Calculated properties

[DFT (PBEsol)] Heusler FeCo2In in Fm-3m, no. 225, at 9 gigapascals (remark: doubtful): electronic DOS in a window of about ±0.2 eV centered on the Fermi energy = 0.309 states/eV per atom, spin polarisation near the Fermi level = 32.02 %
[r2SCAN+rVV10] WMoS3Se in Cm, no. 8, +1.5% equibiaxial strain in (100), other strain components zero (remark: doubtful): conduction-band effective mass = 0.55 mₑ
[AM05] Ta2NbCrV2C4 in Pm, no. 6, in the Ta2HfNbV2C4 lattice: magnetic moment = 0.00 μB/atom
[MACE-MPA-0 (machine-learned potential)] rock-salt InN in Fm-3m, +0.75% biaxial strain in the (001) plane: strain energy = 1.266 meV per atom, mean in-plane stress σ∥ (positive = tensile) = 2.051 GPa
[DFT (PBE)] Ti2MoN3 in P-3m1: electronic DOS in a window of about ±0.2 eV centered on the Fermi energy = 0.507 states/eV per atom
[HSEsol] Ga2InN3 in P-3m1, no. 164: calculated minimum direct band gap = 1.447 eV
[MACE-MPA-0 (machine-learned potential)] TaTi3Si2Ge2 in Pmmm, no. 47: volume per atom = 15.8 Å3/atom
[optB88-vdW] AsSbSTe2 in R3m: formation enthalpy = -0.15 eV atom⁻¹
[MACE-MPA-0 (machine-learned potential)] Fe7Co in Immm, no. 71, ε_biax = -0.5% in the (001) plane: strain energy = 0.784 meV per atom, mean in-plane stress σ∥ (positive = tensile) = -2.133 GPa
[DFT (r2SCAN)] Ta3AlC2 MAX phase: a-axis length = 3.090 Å, c lattice constant = 19.21 Å, calculated density = 12.41 g/cm³, average nearest-neighbor distance = 2.303 Å, minimum first-shell coordination distance d_min of Al = 2.850 Å, first-shell Al bond distance (max.) = 3.090 Å [experiment: a = 3.09, c = 19.15 Å (MAX phase), density = 12.2 g/cm³ (theoretical density from lattice parameters)]
[rVV10] TiPdS4 in P2/m, on the lattice of HfPdS4: B0 = 25 GPa
[PBE+U] Ag2MnCr3O8 in R3m, no. 160: magnetic moment = 0.93 μB/atom